| Crystal | Space group | System | Theory | Binding energy of one added He atom [eV] | Volume that one added He atom takes up [Å³] | Change of the cell's net moment with one He atom added [μB] |
|---|---|---|---|---|---|---|
| Pa2Sc6C7 | C2/m | interstitial He | DFT (r2SCAN) | -0.41 | 4.7 | 4.33 |